DFT results

compound	case	functional	remark	result
the reaction HCOOH* → HCO* + OH* on Mo(321) precovered with 1.2 PhEt per nm²	1.67 nm² cell, PhEt: ethylbenzene	RPBE//rev-vdW-DF2	any barrier to entering the layer is left out	energy of the transition state relative to the gas-phase reactant -0.54 eV
CH3CH2I* → CH3CHI* + H* step on iridium(111) carrying 2.5 preadsorbed N,N'-dimethylacetamidinate (Me-amd) ligands per nm²	1.61 nm² cell, Me-amd: N,N'-dimethylacetamidinate	r²SCAN+rVV10//rev-vdW-DF2	the same calculation in rev-vdW-DF2 missed its lab check on clean surfaces' barriers; any barrier to entering the layer is left out	energy of the transition state relative to the gas-phase reactant 0.02 eV
the reaction CH3CH2OH* → CH3CHOH* + H* on Ru(0001) precovered with 1.3 dmpd per nm²	1.59 nm² cell, dmpd: 2,4-dimethylpentadienyl	rev-vdW-DF2	this method missed its lab check on clean surfaces' barriers; any barrier to entering the layer is left out	energy of the transition state relative to the gas-phase reactant -0.02 eV
dissociation of adsorbed Rh(hfac)(CO)2 into adsorbed Rh(hfac)(CO) and adsorbed CO on Rh(111) carrying 23.5 preadsorbed B atoms per nm²	1.57 nm² cell, hfac: hexafluoroacetylacetonate	RPBE//rev-vdW-DF2	the layer has a lower arrangement that the search missed; the barrier may be too high, as the path starts above the reactants' lowest state; the surface itself rearranges; the search may have missed a lower arrangement of the layer	energy of the transition state relative to the gas-phase reactant -0.41 eV; energy of the transition state less that on the clean surface, both relative to the gas -0.28 eV